Computed values

With r²SCAN with semicore states, we obtain for an O atom (bonded to 2 In and 2 Zn at 1.96 to 2.25 Å) in amorphous InGaZnO4 of low density (5.53 g/cm³) (defect-free, quenched sample 6) (remark: such values missed their lab check; a learned potential made the glass; the sign means little, as η is near 1) an oxygen-17 quadrupolar coupling C_Q of 1.95 MHz.